Formula  Functional  Remark  Result
W3Rh on amorphous Al2O3  r2SCAN  a learned potential made the glass; this method failed a lab check: effective work function on HfO₂  effective work function 4.25 eV
monolayer ZrNCl on Co(0001)  r2SCAN+rVV10  -  unrelaxed work of separation 0.338 J/m²; spacing 3.29 Å; work function of the contact 5.22 eV; change of vacuum level on adding the sheet -0.428 eV
Y2Ti2O7(100) [Fd-3m] on Ag2BaSnS4(001) [I222]  r2SCAN+rVV10 with HSE06 band edges  -  valence offset (film less substrate) -2.21 eV; conduction offset (film less substrate) 0.968 eV
P21/c MoO2(10-1) on F-43m CdSe(110)  r2SCAN+rVV10  -  shortest distance across 2.19 Å; interface dipole -0.123 eV
Au(111) [Fm-3m] on a MgSc2S4(110) [Fd-3m] substrate  r2SCAN+rVV10 with HSE06 band edges  this method failed a lab check: a barrier's change between two metals on one substrate  electron barrier 0.699 eV; hole barrier 1.91 eV
KYS2(10-14) [R-3m] on LiZnP(110) [F-43m]  r2SCAN+rVV10 with HSE06 band edges  -  valence offset (film less substrate) -1.62 eV; conduction offset (film less substrate) -0.217 eV
(111)-oriented L12 Al3Hf surface  r2SCAN  -  surface energy 1.1 J/m2
Pt(111) [Fm-3m] on a PtS(101) [P4_2/mmc] substrate  r2SCAN+rVV10  this method failed a lab check: work of separation  work of separation 2.25 J/m²
LaRh2(111) [Fd-3m] on a MoS2(0001) [R3m] substrate  r2SCAN+rVV10 with HSE06 band edges  this method failed a lab check: a barrier's change between two metals on one substrate  electron barrier 0.452 eV; hole barrier 0.959 eV
Ti2AlC(0001) [P6_3/mmc] on a Be(0001) [P6_3/mmc] substrate  r2SCAN+rVV10  -  work of separation 4.36 J/m²; shortest distance across 2.43 Å; contact potential -0.618 eV
Zr2Si(001) [I4/mcm] on a Pd3S(110) [Cmcm] substrate  r2SCAN+rVV10  -  work of separation 4.36 J/m²; shortest distance across 2.52 Å; contact potential -0.719 eV
LiI(100) [Fm-3m] on a Ba2SnO4(001) [I4/mmm] substrate  r2SCAN+rVV10  -  work of separation 0.670 J/m²; shortest distance across 1.97 Å; interface dipole 3.54 eV